Calculated properties

1. orthorhombic LaErS3 (No. 62): r²SCAN me* along b 0.39 m0, conduction-band effective mass along a 0.54 m0, me* along c 0.54 m0
2. monoclinic Ag3(PF6)Cl2 (No. 12): r²SCAN electron effective mass me* at 35° from the (001) normal 0.46 m0, me* along b 0.57 m0, me* at 17° from [10−1] 0.63 m0
3. rhombohedral SrOsCl6 (No. 166): r²SCAN+rVV10 effective mass of electrons in the (001) plane 5.7 m0, me* along c 5.2 m0
4. SrPdO2 (Cmcm): r²SCAN me* along c 0.70 m0, conduction-band effective mass along a 0.94 m0, me* along b 14 m0
5. monoclinic Sr(XeF2)3(PF6)2 (No. 12): r²SCAN+rVV10 effective mass mn* for electrons 8° away from the a axis 2.7 m0, me* along b 4.8 m0, electron effective mass me* at 8° from the (001) normal 5.3 m0
6. triclinic C16H26O2S2 (No. 2): r²SCAN+rVV10 me* at 6° from the (010) plane normal 1.9 m0, effective mass mn* for electrons 5° away from the a axis 2.3 m0, electron effective mass me* at 4° from the (001) normal 45 m0
7. Cs2WSCl5 (I4mm): r²SCAN+U+rVV10 effective mass of electrons in the (001) plane 6.0 m0, me* along c 2.8 m0
8. tetragonal Cs3Pb2F7 (No. 139): r²SCAN effective mass of electrons in the (001) plane 0.47 m0, me* along c 1.4 m0
9. tetragonal Li2AmSiO4 (No. 121): r²SCAN effective mass of electrons in the (001) plane 0.49 m0, me* along c 0.56 m0
10. orthorhombic Ca5Ge2P6 (No. 55): r²SCAN me* along c 0.11 m0, me* along b 0.16 m0, conduction-band effective mass along a 0.73 m0
11. orthorhombic Na2MgCl4 (No. 55): r²SCAN me* along c 0.39 m0, conduction-band effective mass along a 0.41 m0, me* along b 0.42 m0
12. triclinic Cs3InP2 (No. 2): r²SCAN+rVV10 me* at 25° from [10−1] 0.33 m0, me* at 17° from [111] 0.34 m0, me* at 23° from the (010) plane normal 0.41 m0
13. monoclinic CaPbGeO5 (No. 15): r²SCAN me* at 7° from [10−1] 0.39 m0, me* along b 0.40 m0, me* at 11° from [101] 0.43 m0
14. C10H16ClCuN4S2 (C2/c): r²SCAN+rVV10 me* at 3° from [10−1] 1.0 m0, me* along b 7.2 m0, effective electron mass at 25° to the a* axis 10 m0
15. monoclinic CsRb3Ag2P2 (No. 6): r²SCAN+rVV10 me* along b 0.26 m0, me* at 15° from [10−1] 0.55 m0, me* at 13° from [101] 0.68 m0
16. monoclinic Sr7Mn4O13 (No. 14): r²SCAN+U electron effective mass me* at 17° from c 4.1 m0, effective electron mass at 17° to the a* axis 15 m0
17. Ba2CdTeO6 (R-3): r²SCAN effective mass of electrons in the (001) plane 0.29 m0, me* along c 0.28 m0
18. monoclinic Na3LiSn2O6 (No. 12): r²SCAN electron effective mass me* at 2° from the (001) normal 0.43 m0, electron effective mass perpendicular to that direction 0.35 m0
19. hexagonal CaMnOS (No. 186): r²SCAN effective mass of electrons in the (001) plane 2.0 m0, me* along c 3.9 m0
20. MgIn2Se4 (R-3m): r²SCAN+rVV10 effective mass of electrons in the (001) plane 0.14 m0, me* along c 0.16 m0
21. monoclinic Na3Mn2TaSe6 (No. 12): r²SCAN conduction-band effective mass along a 0.60 m0, me* along b 0.66 m0, electron effective mass perpendicular to the ab plane 6.0 m0
22. triclinic C24H24N10O2Pd (No. 2): r²SCAN+rVV10 me* at 23° from [110] 0.99 m0, me* at 12° from [1−11] 1.9 m0, me* at 14° from [10−1] 3.4 m0
23. Na2NbOF5 (Cm): r²SCAN me* along b 26 m0
24. monoclinic Na3NdHo2Se6 (No. 12): r²SCAN+rVV10 conduction-band effective mass along a 0.44 m0, me* along b 0.45 m0, electron effective mass perpendicular to the ab plane 0.65 m0